Calculated properties

At the PBEsol level, Nb2TaAsSb2 [No. 44] shows a bulk modulus of 152 GPa.

At the PBEsol level, CuK4P2S8 [No. 2] shows a bulk modulus of 15 GPa.

According to HSE06, TiNbPd2 [P4/mmm] has a bulk modulus of 188 GPa.

According to PET-OMat-S (machine-learned potential), LiNa2Sb [No. 194] has a bulk modulus of 22 GPa.

According to PBEsol, TlKS2 [No. 187] has a bulk modulus of 22 GPa.

At the HSE06 level, CuIrHf [No. 63] shows a bulk modulus of 188 GPa.

According to PBEsol, Y2OH4 [No. 166] has a bulk modulus of 111 GPa.

According to LDA, BiSbSeTe2 [No. 10] has a bulk modulus of 40 GPa.

At the PBEsol level, SnCu4Mg4Sb3 [No. 215] shows a bulk modulus of 74 GPa.

According to SevenNet-0 (machine-learned potential), BiSr2Cl2 [No. 139] has a bulk modulus of 32 GPa.

According to PBEsol, ScYCSe [No. 186] has a bulk modulus of 113 GPa.

According to PBEsol, Sc4As3Te [Cmmm] has a bulk modulus of 87 GPa.

At the PBEsol level, SrLaKF6 [No. 143] shows a bulk modulus of 61 GPa.

According to PET-OMAD-S (machine-learned potential), VMo2B2 [P4/mbm] has a bulk modulus of 276 GPa.

At the SevenNet-l3i5 (machine-learned potential) level, BiMn2 [No. 129] (remark: not the ground state) shows a bulk modulus of 37 GPa.

At the PBEsol level, Hg2Mg2S3Se [No. 156] shows a bulk modulus of 55 GPa.